First-principles data

| formula | space group | system | functional | remark | result |
|---|---|---|---|---|---|
| ruthenium monosilicide (RuSi) | Pm3̄m, cubic | isolated [110] nanowire with a diameter of 0.48 nm, made, 6 atoms per unit cell, composition Ru₃Si₃, T = 300 K, transport along the wire axis | PBEsol on rescaled r²SCAN geometries | not checked against measurements; gapped, so only thermal carriers conduct and the value is very unsure | ballistic conductance 0.313 G₀; ballistic conductance per unit cross-sectional area 0.135 ×10¹⁵ S/m²; ratio of ballistic conductance per cross-sectional area to that of the bulk 0.299; fraction of bulk conductivity at the same constant scattering time 0.0538 |
| aluminium (Al) | Fm3̄m, cubic | isolated [110] nanowire with a diameter of 2.66 nm, made, 99-atom repeat unit, axial transport at 300 K | RPBE on rescaled r²SCAN geometries | not checked against measurements; the k-mesh may miscount a channel | ballistic conductance G with a rigid -0.2 eV shift of the Fermi level 77.8 G₀; ballistic conductance G with a rigid -0.1 eV shift of the Fermi level 70.4 G₀; ballistic conductance G with a rigid +0.1 eV shift of the Fermi level 73.2 G₀; ballistic conductance G with a rigid +0.2 eV shift of the Fermi level 72.4 G₀ |
| molybdenum (Mo) | Im3̄m, cubic | isolated [111] nanowire with a diameter of 0.47 nm, made, 3-atom repeat unit, axial transport at 300 K | RPBE on rescaled r²SCAN geometries | not checked against measurements; the relaxation wasn't fully converged; functionals differ widely on its moments; another spin state competes | ballistic conductance 6.94 G₀; ballistic conductance per unit cross-sectional area 3.08 ×10¹⁵ S/m²; ratio of ballistic conductance per cross-sectional area to that of the bulk 2.52; fraction of bulk conductivity at the same constant scattering time 1.57 |
| W | Im-3m | free-standing 0.8 nm diameter [110] nanowire, 14 atoms per repeat, 300 K, current along the wire | PBEsol + non-self-consistent spin-orbit coupling on rescaled r²SCAN geometries | not checked against measurements; functionals differ widely on its moments; the k-mesh may miscount a channel | ballistic conductance G with a rigid -0.2 eV shift of the Fermi level 4.02 G₀; ballistic conductance G with a rigid -0.1 eV shift of the Fermi level 4.02 G₀; ballistic conductance G with a rigid +0.1 eV shift of the Fermi level 3.60 G₀; ballistic conductance G with a rigid +0.2 eV shift of the Fermi level 4.98 G₀ |
| columbium (Nb) | Im3̄m, cubic | isolated [100] nanowire with a diameter of 0.79 nm, made, 9-atom repeat unit, axial transport at 300 K | PBEsol + non-self-consistent spin-orbit coupling on rescaled r²SCAN geometries | not checked against measurements; functionals differ widely on its moments; the k-mesh may miscount a channel; run without spin, though it may be magnetic | ballistic conductance 15.7 G₀; ballistic conductance per unit cross-sectional area 2.50 ×10¹⁵ S/m²; ratio of ballistic conductance per cross-sectional area to that of the bulk 1.27; fraction of bulk conductivity at the same constant scattering time 0.846 |
| IrAl | Pm-3m | free-standing 0.44 nm diameter [111] nanowire, 6 atoms per repeat, as Al3Ir3, 300 K, current along the wire | r²SCAN | not checked against measurements; magnetic here, unlike the bulk, perhaps spuriously | ballistic conductance 2.03 G₀; ballistic conductance per unit cross-sectional area 1.01 ×10¹⁵ S/m²; ratio of ballistic conductance per cross-sectional area to that of the bulk 3.29; fraction of bulk conductivity at the same constant scattering time 2.46; G↑/(G↑ + G↓) in the ballistic limit (↑ = majority spin) 49 % |
| rhodium monosilicide (RhSi) | Pnma, orthorhombic | isolated [010] nanowire with a diameter of 0.47 nm, made, 4 atoms per unit cell, composition Rh₂Si₂, T = 300 K, transport along the wire axis | RPBE on rescaled r²SCAN geometries | not checked against measurements; very sensitive to the Fermi level | ballistic conductance G with a rigid -0.2 eV shift of the Fermi level 0.998 G₀; ballistic conductance G with a rigid -0.1 eV shift of the Fermi level 1.03 G₀; ballistic conductance G with a rigid +0.1 eV shift of the Fermi level 3.37 G₀; ballistic conductance G with a rigid +0.2 eV shift of the Fermi level 4.20 G₀ |
| platinum (Pt) | Fm3̄m, cubic | isolated [110] nanowire with a diameter of 0.64 nm, made, 6-atom repeat unit, axial transport at 300 K | RPBE on rescaled PBEsol geometries | not checked against measurements | ballistic conductance G with a rigid -0.2 eV shift of the Fermi level 7.48 G₀; ballistic conductance G with a rigid -0.1 eV shift of the Fermi level 6.27 G₀; ballistic conductance G with a rigid +0.1 eV shift of the Fermi level 5.97 G₀; ballistic conductance G with a rigid +0.2 eV shift of the Fermi level 6.32 G₀ |
| PtAl | P2₁3, cubic | isolated [100] nanowire with a diameter of 0.55 nm, made, 8 atoms per unit cell, composition Al₄Pt₄, T = 300 K, transport along the wire axis | PBEsol on rescaled r²SCAN geometries | not checked against measurements; partly reconstructed from the ideal cut | ballistic conductance G with a rigid -0.2 eV shift of the Fermi level 4.88 G₀; ballistic conductance G with a rigid -0.1 eV shift of the Fermi level 4.99 G₀; ballistic conductance G with a rigid +0.1 eV shift of the Fermi level 4.57 G₀; ballistic conductance G with a rigid +0.2 eV shift of the Fermi level 4.39 G₀ |
| osmium (Os) | P6₃/mmc, hexagonal | isolated [0001] nanowire with a diameter of 1.24 nm, made, 37-atom repeat unit, axial transport at 300 K | RPBE on rescaled r²SCAN geometries | not checked against measurements; functionals differ widely on its moments; the k-mesh may miscount a channel | ballistic conductance 12.9 G₀; ballistic conductance per unit cross-sectional area 0.820 ×10¹⁵ S/m²; ratio of ballistic conductance per cross-sectional area to that of the bulk 0.580; fraction of bulk conductivity at the same constant scattering time 0.191; G↑/(G↑ + G↓) in the ballistic limit (↑ = majority spin) 43 % |
| rhodium aluminide (RhAl) | Pm3̄m, cubic | isolated [110] nanowire with a diameter of 0.98 nm, made, 24 atoms per unit cell, composition Al₁₂Rh₁₂, T = 300 K, transport along the wire axis | r²SCAN | not checked against measurements | ballistic conductance 5.73 G₀; ballistic conductance per unit cross-sectional area 0.590 ×10¹⁵ S/m²; ratio of ballistic conductance per cross-sectional area to that of the bulk 1.43; fraction of bulk conductivity at the same constant scattering time 1.15 |
| metallic silver (Ag) | Fm3̄m, cubic | isolated [100] nanowire with a diameter of 1.06 nm, made, 21-atom repeat unit, axial transport at 300 K | PBEsol + non-self-consistent spin-orbit coupling on rescaled r²SCAN geometries | not checked against measurements | ballistic conductance 9.42 G₀; ballistic conductance per unit cross-sectional area 0.847 ×10¹⁵ S/m²; ratio of ballistic conductance per cross-sectional area to that of the bulk 0.973; fraction of bulk conductivity at the same constant scattering time 0.737 |